Simulation summary

| formula | symmetry | case | theory | remark | result |
|---|---|---|---|---|---|
| reaction 2 Co(EtCp)2(g) + SiHCl3(g) → Co2Si(s) + 11/3 cyclo[C(CHCH3)CHCHCHCH](g) + 7/6 C2H4(g) + 3 HCl(g) | - | - | rev-vdW-DF2 | this method missed its lab check, putting depositions too far uphill | reaction energy without zero-point or thermal corrections 4.91 eV; Gibbs free energy change at 200 °C for gaseous reactants and products each at 1 bar 0.82 eV; Gibbs free energy change at 300 °C for gaseous reactants and products each at 1 bar 0.07 eV; Gibbs free energy change at 400 °C for gaseous reactants and products each at 1 bar -0.69 eV |
| amorphous In-Ga-Zn-O (In:Ga:Zn = 2:1:1) | - | In atom (bonded to 6 O; 3.67 Å from the defect) at an O vacancy (charge 0; the missing O was bonded to 1 In and 2 Ga; nearest metals In at 1.6 Å, Ga at 1.7 Å, Ga at 2.2 Å, Zn at 3.4 Å and Zn at 3.5 Å) | DFT-r2SCAN | not checked against measurements; a learned potential made the glass; with the core hole its sign may differ | initial-state contribution to the In 1s binding energy shift from the average over In atoms in the defect-free film -0.34 eV; defect-induced initial-state shift in the In 1s binding energy of the same atom -0.06 eV |
| the reaction HCOOH* → COOH* + H* on Mo(321) precovered with 1.2 PhEt per nm² | - | 1.67 nm² cell, PhEt: ethylbenzene | r2SCAN+rVV10//rev-vdW-DF2 | not checked against measurements | reaction energy for separately adsorbed reactants and products -0.68 eV |
| α-quartz GeO2 | P3121, No. 152 | vacancy on the O sublattice, total magnetic moment 1 μB for q = +1 and 0 μB for q = 0, metastable configuration at q = +1 | DFT-HSE06 | one charge is never the lowest (negative U) | transition level ε(+1/0) measured from the VBM 1.21 eV; transition level ε(+1/0) measured down from the CBM 4.37 eV |
| non-crystalline Ga-Zn oxide of metal composition Ga:Zn = 1:5 | - | O atom (neighbours Ga at 1.81 Å (which has 4 O), Ga at 1.86 Å (3 O), Zn at 1.98 Å (4 O); 3.56 Å from the defect) at an O vacancy holding one H (charge 0; as H on metal; the missing O was bonded to 1 Ga and 3 Zn; nearest metals Zn at 1.6 Å, Ga at 1.9 Å, Zn at 2.3 Å, Zn at 2.3 Å and Ga at 3.2 Å) | DFT-r2SCAN | a learned potential made the glass; it may ionize in a larger cell; this form is never the stable one in HSE06 | site-projected s spin magnetisation (PAW sphere) 0.007 electrons; p-electron spin moment of the atom within its PAW sphere 0.046 electrons |
| oxygen-vacancy–fluorine complex near the interface of an amorphous HfO2 film on amorphous SiO2 | - | depth in a-HfO2 = 5.5 Å, relative to interface 1 | DFT-r2SCAN | one site in one model; a lower structure may be missing; not checked against measurements | F binding energy with EF at the valence band edge of a-HfO2 (free-atom reference, positive = bound) 4.15 eV; binding energy with respect to atomic F (positive = exothermic binding) at EF = EV + Eg/2 of amorphous HfO2 6.37 eV |
| second TS of Si-N bond scission by the OH⁻ ion in aqueous solution (SiF3-N(SiH3)2 cluster model of silicon nitride) | - | no further explicit waters, etchant at 1 mol/L, associative path; at this point: Si-N breaks and H transfer | ωB97M-V/SMD//B3LYP-D4 | - | Wiberg bond index (WBI) for the Si-N bond to the departing group 0.13; net atomic charge of the silicon centre from intrinsic atomic orbitals 2.07 e; net atomic charge of the leaving N from IAO population analysis -1.37 e |
| antipolar orthorhombic Pbca HfO2 with a gadolinium cation fraction of 6.25% and a compensating oxygen-vacancy concentration of 1.56% of O sites | - | εxx = εyy = 0% referred to the polar phase's (001) plane, this phase's own lowest-energy orientation, one SQS realization, Hf30Gd2O63 | r2SCAN+rVV10 | - | effective CN of Gd 6.9; mean bond length around Gd 2.317 Å; effective CN of Hf 6.7; mean bond length around Hf 2.129 Å; effective CN of O 3.4; mean bond length around O 2.134 Å |